Calculated properties

When GaAlO3 (space group No. 62) is calculated with r²SCAN, the ΔH_f is -2.6 eV/atom.

When Pb4BiSbBr2 (space group No. 2) is calculated with SevenNet-l3i5 (machine-learned potential), the ΔH_f is -0.3 eV/atom.